We ran r2SCAN+rVV10 on P42/mnm ZnF2(101)/R3m MoS2(0001) and found that its work of separation (WoS) is 0.341 J/m², its shortest distance across the interface is 2.88 Å and its dipole-induced potential shift at the interface is 0.393 eV.
When Fm-3m Au(100)/Pm-3m CsPbCl3(100) is calculated with r2SCAN+rVV10 (remark: this method failed a lab check: work of separation), the work of separation (WoS) is 0.587 J/m².
We ran r2SCAN+rVV10 on Pm-3m ScAl3(100)/Im-3m W(100) and found that its work of separation (WoS) is 4.52 J/m², its shortest distance across the interface is 2.49 Å and its contact potential V_c is -0.125 eV.
We ran r2SCAN+rVV10 on I41/amd ScPO4(110) on Pm-3m BaSnO3(100) and found that its work of separation (WoS) is 0.949 J/m², its shortest distance across the interface is 2.02 Å and its dipole-induced potential shift at the interface is 1.53 eV.